DFT results

crystal, space group, theory, bulk modulus [GPa]
CdInTe2, R-3m, DFT (r2SCAN), 51